Simulation summary

crystal; symmetry; case; theory; result
RuAl6; Cmcm; -; PBEsol+DMFT; "largest long-lived d-shell local moment in the paramagnetic state 0.020 Bohr magnetons; maximum short-time (τ = 0) d-shell moment 1.362 Bohr magnetons"
gamma′-Co4N; -; -; PBEsol+DMFT; "largest long-lived d-shell local moment in the paramagnetic state 1.724 Bohr magnetons; maximum short-time (τ = 0) d-shell moment 1.916 Bohr magnetons"
VW3S5Se3; P3m1, #156; neutral native vanadium interstitial, 36-atom cell; PBEsol+DMFT; "largest long-lived d-shell local moment in the paramagnetic state 2.356 Bohr magnetons; maximum short-time (τ = 0) d-shell moment 2.696 Bohr magnetons"
NbZr4C5; I4/mmm, #139; -; PBEsol+DMFT; "largest long-lived d-shell local moment in the paramagnetic state 0.000 Bohr magnetons; maximum short-time (τ = 0) d-shell moment 1.645 Bohr magnetons"
V3B4(010); Immm, #71; 7.5 Å film; PBEsol+DMFT; "largest long-lived d-shell local moment in the paramagnetic state 0.739 Bohr magnetons; maximum short-time (τ = 0) d-shell moment 2.017 Bohr magnetons; quasiparticle mass enhancement factor m*/mb 1.477"
AuNi2Zr2; P4/mbm, #127; -; PBEsol+DMFT; "largest long-lived d-shell local moment in the paramagnetic state 0.000 Bohr magnetons; maximum short-time (τ = 0) d-shell moment 1.031 Bohr magnetons; quasiparticle mass enhancement factor m*/mb 1.080"
kesterite Cu2ZnSnSe4; I-4; Ni substituting for Cu (site 1 of 2), 1 in 8; PBEsol+DMFT; "largest long-lived d-shell local moment in the paramagnetic state 0.917 Bohr magnetons; maximum short-time (τ = 0) d-shell moment 1.038 Bohr magnetons"
Zr2RuPd; P4/mmm; Ag substituting for Ru, 1 in 8; PBEsol+DMFT; "largest long-lived d-shell local moment in the paramagnetic state 0.087 Bohr magnetons; maximum short-time (τ = 0) d-shell moment 1.484 Bohr magnetons"